formula	space group	method	result
Zr$_{5}$Co$_{6}$Zn	Immm	DFT (r2SCAN)	states at the Fermi level per eV per atom of its element (Zr 4d) 0.45; states at the Fermi level per eV per atom of its element (Co 3d) 0.17; states at the Fermi level per eV per atom of its element (Zn 3d) 0.006
Ca$_{3}$GaAlGe$_{2}$	Imm2	DFT (r2SCAN)	states at the Fermi level per eV per atom of its element (Ca 3d) 0.27; states at the Fermi level per eV per atom of its element (Ga 4s) 0.039; states at the Fermi level per eV per atom of its element (Ga 4p) 0.21; states at the Fermi level per eV per atom of its element (Al 3p) 0.20; states at the Fermi level per eV per atom of its element (Ge 4s) 0.002; states at the Fermi level per eV per atom of its element (Ge 4p) 0.14
Fr$_{2}$Cr$_{3}$Se$_{6}$	C2/m	r²SCAN+rVV10	states at the Fermi level per eV per atom of its element (Cr 3d) 0.29; states at the Fermi level per eV per atom of its element (Se 4p) 0.42
Sr2Ca3Au2	C2/m	DFT (r2SCAN)	states at the Fermi level per eV per atom of its element (Sr 4d) 0.82; states at the Fermi level per eV per atom of its element (Ca 3d) 0.53; states at the Fermi level per eV per atom of its element (Au 5d) 0.036
LaRhPdSn	P-3m1	DFT (r2SCAN)	states at the Fermi level per eV per atom of its element (La 5d) 0.61; states at the Fermi level per eV per atom of its element (La 4f) 0.066; states at the Fermi level per eV per atom of its element (Rh 4d) 0.43; states at the Fermi level per eV per atom of its element (Pd 4d) 0.31; states at the Fermi level per eV per atom of its element (Sn 5s) 0.027; states at the Fermi level per eV per atom of its element (Sn 5p) 0.76
Ca$_{4}$ZrPd$_{5}$	P4/mmm	DFT (r2SCAN)	states at the Fermi level per eV per atom of its element (Ca 3d) 0.27; states at the Fermi level per eV per atom of its element (Zr 4d) 0.98; states at the Fermi level per eV per atom of its element (Pd 4d) 0.15
Mg2Pd3Ga2	C2/m	DFT (r2SCAN)	states at the Fermi level per eV per atom of its element (Pd 4d) 0.18; states at the Fermi level per eV per atom of its element (Ga 4s) 0.062; states at the Fermi level per eV per atom of its element (Ga 4p) 0.40
Eu5V3O7S6	Pmmn	DFT (r2SCAN)	states at the Fermi level per eV per atom of its element (Eu 5d) 0.041; states at the Fermi level per eV per atom of its element (Eu 4f) 2.88; states at the Fermi level per eV per atom of its element (V 3d) 0.48; states at the Fermi level per eV per atom of its element (O 2p) 0.11; states at the Fermi level per eV per atom of its element (S 3p) 0.27
Pt12InSb3	Fmm2	DFT (r2SCAN)	states at the Fermi level per eV per atom of its element (Pt 5d) 0.36; states at the Fermi level per eV per atom of its element (In 5s) 0.024; states at the Fermi level per eV per atom of its element (In 5p) 0.067; states at the Fermi level per eV per atom of its element (Sb 5s) 0.032; states at the Fermi level per eV per atom of its element (Sb 5p) 0.26
Ti$_{4}$Nb$_{2}$Ge$_{3}$N$_{3}$	C2/c	DFT (r2SCAN)	states at the Fermi level per eV per atom of its element (Ti 3d) 0.81; states at the Fermi level per eV per atom of its element (Nb 4d) 0.67; states at the Fermi level per eV per atom of its element (Ge 4s) 0.025; states at the Fermi level per eV per atom of its element (Ge 4p) 0.24; states at the Fermi level per eV per atom of its element (N 2p) 0.068
NbCo$_{3}$In$_{2}$	P4/mmm	DFT (r2SCAN)	states at the Fermi level per eV per atom of its element (Nb 4d) 0.55; states at the Fermi level per eV per atom of its element (Co 3d) 0.56; states at the Fermi level per eV per atom of its element (In 5s) 0.020; states at the Fermi level per eV per atom of its element (In 5p) 0.14
TiSe	P-6m2	DFT (r2SCAN)	states at the Fermi level per eV per atom of its element (Ti 3d) 0.33; states at the Fermi level per eV per atom of its element (Se 4p) 0.003
Ba$_{2}$Zn$_{3}$	Immm	DFT (r2SCAN)	states at the Fermi level per eV per atom of its element (Ba 5d) 0.85; states at the Fermi level per eV per atom of its element (Zn 3d) 0.006
NiRhPdSn	I$\bar{4}$m2	DFT (r2SCAN)	states at the Fermi level per eV per atom of its element (Ni 3d) 1.25; states at the Fermi level per eV per atom of its element (Rh 4d) 0.71; states at the Fermi level per eV per atom of its element (Pd 4d) 0.30; states at the Fermi level per eV per atom of its element (Sn 5s) 0.019; states at the Fermi level per eV per atom of its element (Sn 5p) 0.19
CrNiRu	P2$_{1}$/m	DFT (r2SCAN)	states at the Fermi level per eV per atom of its element (Cr 3d) 0.75; states at the Fermi level per eV per atom of its element (Ni 3d) 0.78; states at the Fermi level per eV per atom of its element (Ru 4d) 0.81
Hf2Mn3Si	C2/m	DFT (r2SCAN)	states at the Fermi level per eV per atom of its element (Hf 5d) 0.66; states at the Fermi level per eV per atom of its element (Mn 3d) 0.66; states at the Fermi level per eV per atom of its element (Si 3p) 0.15
Sc$_{11}$Cu$_{4}$Al$_{9}$	Cmmm	DFT (r2SCAN)	states at the Fermi level per eV per atom of its element (Sc 3d) 0.86; states at the Fermi level per eV per atom of its element (Cu 3d) 0.11; states at the Fermi level per eV per atom of its element (Al 3p) 0.25
Y$_{2}$MgPt$_{4}$Al$_{3}$	P$\bar{4}$m2	DFT (r2SCAN)	states at the Fermi level per eV per atom of its element (Y 4d) 0.79; states at the Fermi level per eV per atom of its element (Pt 5d) 0.21; states at the Fermi level per eV per atom of its element (Al 3p) 0.46
Rb3CaCe2Se6	C2/m	r²SCAN+rVV10	states at the Fermi level per eV per atom of its element (Ca 3d) 0.005; states at the Fermi level per eV per atom of its element (Ce 5d) 0.003; states at the Fermi level per eV per atom of its element (Ce 4f) 5.44; states at the Fermi level per eV per atom of its element (Se 4p) 0.003
YPd$_{2}$Al$_{2}$	I4/mmm	DFT (r2SCAN)	states at the Fermi level per eV per atom of its element (Y 4d) 0.79; states at the Fermi level per eV per atom of its element (Pd 4d) 0.23; states at the Fermi level per eV per atom of its element (Al 3p) 0.49
Fe$_{3}$PdPt$_{6}$	P2$_{1}$/m	DFT (r2SCAN)	states at the Fermi level per eV per atom of its element (Fe 3d) 0.77; states at the Fermi level per eV per atom of its element (Pd 4d) 0.62; states at the Fermi level per eV per atom of its element (Pt 5d) 0.42
ScCuZnIn	F$\bar{4}$3m	DFT (r2SCAN)	states at the Fermi level per eV per atom of its element (Sc 3d) 0.63; states at the Fermi level per eV per atom of its element (Cu 3d) 0.055; states at the Fermi level per eV per atom of its element (Zn 3d) 0.007; states at the Fermi level per eV per atom of its element (In 5s) 0.012; states at the Fermi level per eV per atom of its element (In 5p) 0.18
Ti$_{8}$CuC$_{4}$	C2/m	DFT (r2SCAN)	states at the Fermi level per eV per atom of its element (Ti 3d) 0.78; states at the Fermi level per eV per atom of its element (Cu 3d) 0.11; states at the Fermi level per eV per atom of its element (C 2p) 0.057
V$_{5}$Fe$_{3}$	P4/mmm	DFT (r2SCAN)	states at the Fermi level per eV per atom of its element (V 3d) 0.82; states at the Fermi level per eV per atom of its element (Fe 3d) 0.32
CoRuS$_{2}$	P$\bar{4}$m2	r²SCAN+rVV10	states at the Fermi level per eV per atom of its element (Co 3d) 0.41; states at the Fermi level per eV per atom of its element (Ru 4d) 0.39; states at the Fermi level per eV per atom of its element (S 3p) 0.21
Mg$_{2}$Pd$_{7}$Sb$_{2}$	Imm2	DFT (r2SCAN)	states at the Fermi level per eV per atom of its element (Pd 4d) 0.23; states at the Fermi level per eV per atom of its element (Sb 5s) 0.073; states at the Fermi level per eV per atom of its element (Sb 5p) 0.46
SrIrAl$_{3}$	Imma	DFT (r2SCAN)	states at the Fermi level per eV per atom of its element (Sr 4d) 0.16; states at the Fermi level per eV per atom of its element (Ir 5d) 0.32; states at the Fermi level per eV per atom of its element (Al 3p) 0.23
Na$_{2}$Ni(CO$_{3}$)(PO$_{4}$)	P1	r²SCAN+U	states at the Fermi level per eV per atom of its element (Ni 3d) 0.38; states at the Fermi level per eV per atom of its element (C 2p) 0.001; states at the Fermi level per eV per atom of its element (P 3p) 0.007; states at the Fermi level per eV per atom of its element (O 2p) 0.19
CaY$_{2}$Ag$_{3}$In$_{3}$	Amm2	DFT (r2SCAN)	states at the Fermi level per eV per atom of its element (Ca 3d) 0.44; states at the Fermi level per eV per atom of its element (Y 4d) 0.82; states at the Fermi level per eV per atom of its element (Ag 4d) 0.046; states at the Fermi level per eV per atom of its element (In 5s) 0.037; states at the Fermi level per eV per atom of its element (In 5p) 0.44
Ga3Bi	P63/mmc	DFT (r2SCAN)	states at the Fermi level per eV per atom of its element (Ga 4s) 0.083; states at the Fermi level per eV per atom of its element (Ga 4p) 0.29; states at the Fermi level per eV per atom of its element (Bi 6s) 0.042; states at the Fermi level per eV per atom of its element (Bi 6p) 0.42
Sr$_{2}$CoRh$_{2}$	Immm	DFT (r2SCAN)	states at the Fermi level per eV per atom of its element (Sr 4d) 0.22; states at the Fermi level per eV per atom of its element (Co 3d) 0.45; states at the Fermi level per eV per atom of its element (Rh 4d) 0.75
SrPd2Al	R-3m	DFT (r2SCAN)	states at the Fermi level per eV per atom of its element (Sr 4d) 0.37; states at the Fermi level per eV per atom of its element (Pd 4d) 0.16; states at the Fermi level per eV per atom of its element (Al 3p) 0.50